Computed values

bare Mo(110), C atom (bonded to 3 H and In; one of 2 alike) of intact adsorbed InMe3, coverage 0.89 per nm² / r2SCAN ΔSCF on r2SCAN+rVV10 geometries (remark: its lab check passed, but had no case like this; partly dissociated, with a bond stretched by over 18%; at best metastable, as a reacted form is lower) / C 1s core-level binding energy relative to EF (calibrated against one experimental peak) 282.93 eV
3C-silicon carbide, Mo atom occupying a Si lattice site, most stable configuration of each charge state / HSE06 (remark: not checked against measurements) / relaxation volume (charge state +1, electron reservoir at the VBM) 5.8 Å³ / relaxation volume in charge state +1 with the Fermi level at the conduction band minimum 5.4 Å³ / (dE_f/dε_∥)_min over orientations, (001) biaxial strain, tension positive, q = +1, EF = E_VBM -130 meV/% / maximum dE_f/dε over defect orientations for biaxial tensile strain in the (001) plane, q = +1, EF at the VBM -77 meV/% / strain sensitivity of the defect formation energy under [110] uniaxial tensile stress, signed minimum over orientations (q = +1, Fermi level at VBM) -69 meV/% / formation energy change per unit tensile strain under [110] uniaxial stress, highest value over orientations, q = +1, EF at the valence band maximum -41 meV/%
amorphous In-Ga-Zn oxide (In:Ga:Zn = 1:3:6), Zn atom (neighbours O at 1.94, 1.94, 2.00 and 2.09 Å; nearest metal Zn at 2.79 Å), defect-free, quenched sample 3 / r2SCAN ΔSCF (remark: not checked against measurements; a learned potential made the glass) / Zn 2p XPS binding energy shift vs. the mean over Zn atoms in the defect-free film 0.00 eV
gas-phase dissociation Ge(OH)(hfac)⁻ → Ge(OH)⁻ + hfac, hfac: hexafluoroacetylacetonato / ωB97M-V//ωB97X-D3(BJ) (remark: not checked against measurements) / energy change on dissociation at 0 K 5.85 eV
Σ11 (332) [11̄0] symmetric tilt boundary of face-centered cubic iridium / PBEsol (remark: not checked against measurements) / work of separation (W_sep) 4.35 J m-2
the gas-phase dissociation GeF(OH)⁻ → GeF + OH⁻ / ωB97M-V//ωB97X-D3(BJ) (remark: not checked against measurements) / energy change on dissociation at 0 K 3.25 eV
rhodium aluminide (RhAl) in #221 / PBEsol + defect scattering theory (remark: not checked against measurements; may not be converged with the cell's size) / Δρ0 per at.% excess Rh, Al-vacancy-compensated, dilute limit 9.30 micro-ohm cm / Δρ0 per at.% excess Al, Rh-vacancy-compensated, dilute limit 10.2 micro-ohm cm
bare Ru(0001) slab, reaction HfCl4 → HfCl3* + Cl* at a full inhibitor layer of acetylacetone (enol) (bound by Hacac → C5H7O2* + ½ H2; 2.5 per nm²), 1.57 nm² slab cell, gas phase at 10 Pa / transition-state theory on optB88-vdW//r2SCAN+rVV10 (remark: not checked against measurements; the inhibitors move aside, over an unknown barrier; with estimated vibrations) / log k (base 10, k in s⁻¹) for the surface reaction from the adsorbed state at 250 °C 8.5
clean amorphous InGaZnO₄ surface, surface Ga atom (bonded to 4 O, and to Cl of the adsorbate; 1.8 Å below the adsorbate-free surface's top heavy atom) beside intact adsorbed SiHCl3, coverage = 0.86/nm2 / HSE06 ΔSCF on r2SCAN+rVV10 geometries (remark: its lab check passed, but had no case like this; one small patch, and a learned potential made the glass; partly dissociated, with a bond stretched by over 18%; at best metastable, as a reacted form is lower) / Ga 2p3/2 CLS relative to the substrate component 0.10 eV
gaseous 2,2,6,6-tetramethyl-3,5-heptanedione (enol) (Hthd), C atom (bonded to 3 H and C; C-C 1.53 Å), isolated molecule / r2SCAN+rVV10 / bond distance R(C–H) 1.09 angstrom
SiOCH, modeled as methylated amorphous SiO₂ with 2.8 Si-CH₃ and 1.4 OH per nm², SiH4 adsorbed, 1.45 nm² slab cell, gas phase at 10 Pa / transition-state theory on ωB97M-V//r2SCAN+rVV10 (remark: not checked against measurements; one patch of a glass that a learned potential made; the slab may have a lower form) / log10 of the equilibrium site occupancy (fraction of sites) by the intact molecule at 250 °C, neglecting reactions -7.2
gaseous RhCp(vtms)(CO), vtms: vinyltrimethylsilane / PBE0-D3(BJ) / minimum Rh-C distance from the central atom to a ligand 1.821 angstrom / maximum centre–ligand Rh–C bond distance 2.310 angstrom / IAO partial charge of the central Rh atom 0.66 e / atoms-in-molecules (AIM) charge of the central Rh atom 0.49 e
H⁻ formation from gaseous Mo(O)HCl by electron-induced ion-pair dissociation, leaving MoOCl⁺ / r2SCAN-D4//ωB97X-D3(BJ) (remark: not checked against measurements) / thermochemical threshold at 0 K 10.57 eV
a-InGaZnO (In:Ga:Zn = 4:2:3), O atom (bonded to 3 In and 1 Ga; 2.78 Å from the defect) at an O vacancy holding two H (charge +2; as one H on metal and a hydroxyl; the missing O was bonded to 3 In and 1 Zn; nearest metals In at 2.0 Å, Zn at 2.1 Å, In at 2.3 Å, In at 2.7 Å and Ga at 3.1 Å) / r²SCAN (remark: not checked against measurements; a learned potential made the glass; without the cell's charged background, about 0.2 eV higher per unit of positive charge; with the core hole its sign may differ) / initial-state O 1s core-level binding energy shift relative to the O average in the defect-free film 0.19 eV / initial-state oxygen 1s core-electron binding energy minus that of the same atom without the defect 0.07 eV
a-GaZnO (Ga:Zn = 2:1), Ga atom (bonded to 4 O; 3.70 Å from the defect) at an O vacancy holding one H (charge -1; as H on metal; the missing O was bonded to 2 Ga and 1 Zn; nearest metals Ga at 1.3 Å, Ga at 2.0 Å, Zn at 2.1 Å, Ga at 3.1 Å and Ga at 3.3 Å) / r²SCAN (remark: not checked against measurements; a learned potential made the glass; metals trap two of the electrons, and in HSE06 such forms are almost never as stable as charge +1; without the cell's charged background, about 0.2 eV higher per unit of positive charge; with the core hole its sign may differ) / initial-state Ga 1s core-level binding energy shift relative to the Ga average in the defect-free film 0.08 eV / initial-state gallium 1s core-electron binding energy minus that of the same atom without the defect -0.14 eV
a-InGaZnO (In:Ga:Zn = 3:1:1), Zn atom (bonded to 3 O; to 4 O without the defect; 3.50 Å from the defect) at an O vacancy holding one H (charge -1; as H on metal; the missing O was bonded to 2 In and 1 Zn; nearest metals Ga at 1.1 Å, Zn at 1.8 Å, Zn at 2.0 Å, In at 3.3 Å and Zn at 3.4 Å) / r²SCAN (remark: not checked against measurements; a learned potential made the glass; it may ionize in a larger cell; metals trap two of the electrons, and in HSE06 such forms are almost never as stable as charge +1; without the cell's charged background, about 0.2 eV higher per unit of positive charge; with the core hole its sign may differ) / initial-state Zn 1s core-level binding energy shift relative to the Zn average in the defect-free film 0.13 eV / initial-state zinc 1s core-electron binding energy minus that of the same atom without the defect 0.23 eV